Computed values

With optB88-vdW//rev-vdW-DF2, we obtain for the H-transfer step from adsorbed NH2N to the Ru(10-11) surface, NH2N* → NHN* + H* (remark: the same calculation in rev-vdW-DF2 missed its lab check) a transition-state energy relative to the adsorbed reactant of 0.79 eV.
Calculations on the reaction CH3OH* → CH3O* + H* on Mo(110) precovered with 6.2 Br per nm² (1.12 nm² cell) with r2SCAN+rVV10//rev-vdW-DF2 (remark: the same calculation in rev-vdW-DF2 missed its lab check on clean surfaces' barriers) yield a transition-state energy relative to the adsorbed reactant of 0.46 eV, an E_a,rev (from separately adsorbed products) of 1.93 eV and a transition-state energy relative to that on the clean surface, both referenced to the gas phase of 0.25 eV.